Task: estimate the LAK on r2SCAN geometries result for an O atom (bonded to 3 In and 1 Zn at 1.98 to 2.22 Å) in amorphous In-Ga-Zn oxide (In:Ga:Zn = 10:1:1) (defect-free, quenched sample 3) (remark: such values missed their lab check; a learned potential made the glass; the sign means little, as η is near 1).
Answer: ¹⁷O quadrupole coupling constant (C_Q) 1.09 MHz

Task: estimate the LAK on r2SCAN geometries result for an O atom (bonded to 3 Ga; 3.54 Å from the defect) at interstitial H (charge -1; as a hydroxyl; nearest metals Ga at 2.4 Å, Zn at 2.7 Å, In at 2.7 Å, In at 2.9 Å and Ga at 2.9 Å) in InGaZnO4 (amorphous, low density, 4.75 g/cm³) (remark: such values missed their lab check; a learned potential made the glass; it may ionize in a larger cell; metals trap two of the electrons, and in HSE06 such forms are almost never as stable as charge +1).
Answer: ¹⁷O quadrupole coupling constant (C_Q) 5.12 MHz

Task: estimate the DFT-r2SCAN result for an O atom (bonded to 1 In, 1 Ga and 2 Zn; to 1 Ga and 2 Zn without the defect; 3.88 Å from the defect) at interstitial H (charge -1; as H on metal; nearest metals Zn at 1.6 Å, In at 1.9 Å, In at 3.0 Å, Zn at 3.3 Å and Zn at 3.3 Å) in amorphous In-Ga-Zn-O (In:Ga:Zn = 2:2:1) (remark: such values missed their lab check; a learned potential made the glass; usually not the lowest form at this charge; includes a lasting rearrangement of the glass).
Answer: ¹⁷O quadrupole coupling constant (C_Q) -2.75 MHz and EFG asymmetry parameter η 0.73

Q: What does HSE06 on r2SCAN geometries give for an O atom (bonded to 1 In and 3 Zn; 3.30 Å from the defect) at an O vacancy holding two H (charge 0; as two H on metals; the missing O was bonded to 1 In and 2 Zn; nearest metals Zn at 2.2 Å, In at 2.2 Å, Zn at 2.4 Å, In at 2.9 Å and Zn at 3.2 Å) in amorphous In-Ga-Zn-O (In:Ga:Zn = 2:1:3) (remark: such values missed their lab check; a learned potential made the glass)?
A: The ¹⁷O quadrupole coupling constant (C_Q) is 3.15 MHz.

Q: What does LAK on r2SCAN geometries give for an O atom (bonded to 2 Ga and 1 Zn; 3.92 Å from the defect) at interstitial H (charge +1; as a hydroxyl; nearest metals Ga at 2.4 Å, In at 2.7 Å, In at 2.7 Å, Ga at 3.0 Å and Zn at 3.3 Å) in amorphous In-Ga-Zn-O (In:Ga:Zn = 1:3:2) (remark: such values missed their lab check; a learned potential made the glass)?
A: The ¹⁷O quadrupole coupling constant (C_Q) is 5.33 MHz.

Q: What does DFT-r2SCAN give for an O atom (bonded to 3 In; 3.20 Å from the defect) at interstitial H (charge +1; as a hydroxyl; nearest metals In at 2.5 Å, In at 2.5 Å, In at 2.6 Å, In at 2.7 Å and In at 2.8 Å) in amorphous In2O3 (remark: such values missed their lab check; a learned potential made the glass)?
A: The ¹⁷O quadrupole coupling constant (C_Q) is 4.35 MHz and the EFG asymmetry parameter η is 0.40.

Task: estimate the DFT-r2SCAN result for an O atom (bonded to 2 In and 1 Ga; 3.05 Å from the defect) at interstitial H (charge -1; as H on metal; nearest metals In at 1.7 Å, Zn at 2.3 Å, Ga at 3.0 Å, In at 3.4 Å and In at 3.4 Å) in amorphous In-Ga-Zn-O (In:Ga:Zn = 2:1:1) (remark: such values missed their lab check; a learned potential made the glass; usually not the lowest form at this charge).
Answer: ¹⁷O quadrupole coupling constant (C_Q) 4.50 MHz and EFG asymmetry parameter η 0.34

Task: estimate the LAK on r2SCAN geometries result for an O atom (bonded to 4 In at 2.08 to 2.28 Å) in amorphous InZnO_x (In/Zn = 2/1) (defect-free, quenched sample 2) (remark: such values missed their lab check; a learned potential made the glass).
Answer: ¹⁷O quadrupole coupling constant (C_Q) 2.89 MHz

Q: What does DFT-r2SCAN give for an O atom (neighbours Ga at 1.89 Å (which has 4 O), In at 2.05 Å (4 O), In at 2.10 Å (5 O); 2.53 Å from the defect) at an O vacancy (charge +2; the missing O was bonded to 3 In and 1 Ga; nearest metals In at 2.2 Å, Ga at 2.3 Å, In at 2.5 Å, In at 2.6 Å and Ga at 3.8 Å) in amorphous In-Ga oxide (In:Ga = 1:1) (remark: such values missed their lab check; a learned potential made the glass)?
A: The ¹⁷O quadrupole coupling constant (C_Q) is 6.12 MHz and the EFG asymmetry parameter η is 0.48.

Q: What does DFT-r2SCAN give for an O atom (bonded to 2 In and 1 Zn at 1.99 to 2.14 Å) in amorphous In-Ga-Zn oxide (In:Ga:Zn = 2:1:2) (defect-free, quenched sample 4) (remark: such values missed their lab check; a learned potential made the glass; the sign means little, as η is near 1)?
A: The ¹⁷O quadrupole coupling constant (C_Q) is -5.37 MHz and the EFG asymmetry parameter η is 0.93.

Q: What does HSE06 on r2SCAN geometries give for an O atom (bonded to 1 In and 2 Ga; 3.10 Å from the defect) at an O vacancy (charge 0; the missing O was bonded to 4 Ga; nearest metals Ga at 1.3 Å, Ga at 1.6 Å, Ga at 2.3 Å, Ga at 2.3 Å and Ga at 3.4 Å) in amorphous InGaO_x (In/Ga = 1/5) (remark: such values missed their lab check; a learned potential made the glass)?
A: The ¹⁷O quadrupole coupling constant (C_Q) is 5.67 MHz.

Task: estimate the HSE06 on r2SCAN geometries result for an O atom (bonded to 3 In; 2.89 Å from the defect) at interstitial H (charge +1; as a hydroxyl; nearest metals Zn at 2.4 Å, In at 2.4 Å, In at 2.7 Å, In at 2.8 Å and In at 3.0 Å) in amorphous In-Ga-Zn oxide (In:Ga:Zn = 4:2:3) (remark: such values missed their lab check; a learned potential made the glass).
Answer: ¹⁷O quadrupole coupling constant (C_Q) 4.10 MHz

Task: estimate the HSE06 on r2SCAN geometries result for an O atom (bonded to 1 In and 3 Zn; 2.95 Å from the defect) at an O vacancy holding one H (charge +1; as H on metal; the missing O was bonded to 1 In and 3 Zn; nearest metals Zn at 1.7 Å, In at 2.1 Å, Zn at 2.2 Å, Zn at 2.5 Å and Zn at 3.1 Å) in amorphous In-Zn oxide (In:Zn = 1:3) (remark: such values missed their lab check; a learned potential made the glass).
Answer: ¹⁷O quadrupole coupling constant (C_Q) 5.47 MHz

Task: estimate the LAK on r2SCAN geometries result for an O atom (bonded to 1 In, 1 Ga and 1 Zn; to 1 Ga and 2 Zn without the defect; 3.73 Å from the defect) at an O vacancy (charge +2; the missing O was bonded to 1 Ga and 3 Zn; nearest metals Zn at 2.0 Å, Zn at 2.5 Å, Zn at 2.7 Å, Ga at 2.8 Å and Ga at 3.1 Å) in amorphous In-Ga-Zn oxide (In:Ga:Zn = 1:3:6) (remark: such values missed their lab check; a learned potential made the glass; includes a lasting rearrangement of the glass).
Answer: ¹⁷O quadrupole coupling constant (C_Q) 3.69 MHz

Q: What does LAK on r2SCAN geometries give for an O atom (bonded to 3 Ga and 1 Zn at 1.85 to 2.28 Å) in amorphous GaZnO_x (Ga/Zn = 2/1) (defect-free, quenched sample 1) (remark: such values missed their lab check; a learned potential made the glass)?
A: The ¹⁷O quadrupole coupling constant (C_Q) is -3.40 MHz.

Task: estimate the LAK on r2SCAN geometries result for an O atom (neighbours Ga at 1.82 Å (which has 4 O), Ga at 1.87 Å (5 O), Ga at 1.94 Å (5 O); 3.14 Å from the defect) at an O vacancy (charge +2; the missing O was bonded to 3 Ga; nearest metals Ga at 1.8 Å, Ga at 2.2 Å, Ga at 2.4 Å, Ga at 2.4 Å and Ga at 3.2 Å) in Ga2O3 (amorphous) (remark: such values missed their lab check; a learned potential made the glass; includes a lasting rearrangement of the glass; the sign means little, as η is near 1).
Answer: ¹⁷O quadrupole coupling constant (C_Q) -3.38 MHz and EFG asymmetry parameter η 0.83